DFT results

## beta-Si3N4 (P6_3/m), complex of the N vacancy and a P-on-Si substitution, charge -3, spin 1/2, on the N site with 3 Si at a mean 1.74 Å, about Cs symmetry, nucleus: Si with 4 N at 1.72 to 1.74 Å, 4.52 Å from the atom with the most spin, mean of 2 alike
hybrid DFT (HSE06) results
remark: its atoms moved far from the named sites; the isotropic part lacks core polarization
isotropic HFCC of ²⁹Si: -15.4 MHz
silicon-29 dipolar hyperfine coupling constant (A∥ − A_iso)/2: -1.12 MHz

## Si-I, interstitial Sc atom, charge 0, spin 3/2, about Td symmetry, nucleus: Si with 4 Si at 2.35 Å, 9.73 Å from the atom with the most spin, mean of 12 alike
DD-PBE0 on HSE06 geometries results
remark: the ground state is unsure; sensitive to the k-mesh; the isotropic part lacks core polarization
isotropic HFCC of ²⁹Si: -3.61 MHz
silicon-29 dipolar hyperfine coupling constant (A∥ − A_iso)/2: -0.04 MHz

## 4H-SiC (P63mc), vacancy of C, 4H polytype, charge -1, spin 1/2, on the quasi-cubic site of C, about Cs symmetry, nucleus: Si with 3 C at 1.95 to 2.07 Å and 1 Si at 2.55 Å, 2.77 Å from the atom with the most spin
hybrid DFT (HSE06) results
remark: rough, as it's sensitive to the k-mesh; the isotropic part lacks core polarization
isotropic HFCC of ²⁹Si: 16.8 MHz
silicon-29 dipolar hyperfine coupling constant (A∥ − A_iso)/2: -3.49 MHz

## N2 O1 Si2 (Cmc2_1), complex of the N vacancy and a C-on-N substitution, charge +3, spin 1/2, about C1 symmetry, nucleus: Si with 1 O at 1.61 Å, 2 N at 1.71 to 1.72 Å and 1 C at 1.81 Å, 1.81 Å from the atom with the most spin
hybrid DFT (HSE06) results
remark: the isotropic part lacks core polarization
isotropic HFCC of ²⁹Si: 30.1 MHz
silicon-29 dipolar hyperfine coupling constant (A∥ − A_iso)/2: -0.96 MHz

## low quartz (SiO2), complex of a N-on-O substitution and a Mg-on-Si substitution, charge +1, spin 1, about C1 symmetry, nucleus: Si with 3 O at 1.59 to 1.60 Å and 1 N at 1.93 Å, 1.93 Å from the atom with the most spin
PBEsol on HSE06 geometries results
remark: the isotropic part lacks core polarization
isotropic HFCC of ²⁹Si: -26.5 MHz
silicon-29 dipolar hyperfine coupling constant (A∥ − A_iso)/2: -2.81 MHz

## zircon (ZrSiO4), Zr vacancy, charge +1, spin 1/2, about C1 symmetry, nucleus: Si with 4 O at 1.62 to 1.63 Å, 3.47 Å from the atom with the most spin
PBEsol on HSE06 geometries results
remark: the state is in doubt; the isotropic part lacks core polarization
isotropic HFCC of ²⁹Si: 1.19 MHz
silicon-29 dipolar hyperfine coupling constant (A∥ − A_iso)/2: -0.26 MHz

## Hf1 O4 Si1 (I4_1/amd), oxygen divacancy, charge +1, spin 1/2, about C2v symmetry, nucleus: Si with 2 O at 1.66 Å, with the most spin
DD-PBE0 on HSE06 geometries results
remark: the isotropic part lacks core polarization
isotropic HFCC of ²⁹Si: 56.2 MHz
silicon-29 dipolar hyperfine coupling constant (A∥ − A_iso)/2: -39.1 MHz

## zinc blende SiGe, complex of the Si vacancy and a P-on-Ge substitution, an ordered alloy, charge 0, spin 1/2, about Cs symmetry, nucleus: Si with 4 Ge at 2.39 to 2.43 Å, 5.91 Å from the atom with the most spin, mean of 2 alike
r²SCAN on HSE06 geometries results
remark: the isotropic part lacks core polarization
isotropic HFCC of ²⁹Si: -23.1 MHz
silicon-29 dipolar hyperfine coupling constant (A∥ − A_iso)/2: -4.17 MHz